DFT results

- YTi2Ga2 in I4/mmm: GGA-PBEsol mean atomic volume 18.9 Å^3/atom
- Ga$_8$CuMg$_2$ in Cmmm, Al-for-Ga substitution (Al$_\text{Ga}$) (site 2 of 3), 1 in 24: GGA-PBEsol substitution energy 0.07 eV